Calculated properties

Formula, Space group, Case, Theory, Computed VBM–CBM gap [eV], expt.
NiMoB2, P2_1/m, "(110)-oriented surface, 11.6 Å film", HSE06 hybrid DFT, 0.00, -
Hg3MgSeTe3, R3m, "(11-20)-oriented surface, 4.5 Å film", DFT (PBEsol), 1.53, -
Mg2Hg2STe3, Cm, -, HISS, 0.55, -
Pd3CoFe2, P4/mmm, "(110)-oriented surface, 11.2 Å film", r2SCAN meta-GGA, 0.00, -
Pd2LaMgGe2, P-3m1, "(10-10)-oriented surface, 7.5 Å film", PBEsol+DMFT, 0.00, -
CuMgP, P4/nmm, -, r2SCAN meta-GGA, 0.43, -
ScHfRhZn, P4mm, "(110) surface, 9.1 Å film", DFT-LDA, 0.00, -
ZnScMg2, I4/mmm, "(100)-oriented surface, 6.8 Å film", r2SCAN+D3(BJ), 0.00, -
HgK2SeTe, P2_1/m, -, HSE06 hybrid DFT, 1.50, -
PdPt2Co, R-3m, "(11-20)-oriented surface, 5.4 Å film", HSE12, 0.00, -
Mg3HgCdSe5, Cm, -, r2SCAN50, 3.78, -
NiRu4V3, I4/mmm, -, HSE06 hybrid DFT, 0.00, -
Sn2SSe3, R-3m, -, HSEsol, 1.11, -
BiSBr, P2_1/m, "sheet, 3 layers", HISS, 2.45, bulk BiSBr (Pnma): optical gap = 1.96 eV (optical absorption)
Ba2CdAsBi, Cmc2_1, "(110)-oriented surface, 13.7 Å film", HISS, 0.97, -
BiMgBaH, P3m1, "(11-20)-oriented surface, 9.6 Å film", HISS, 2.18, -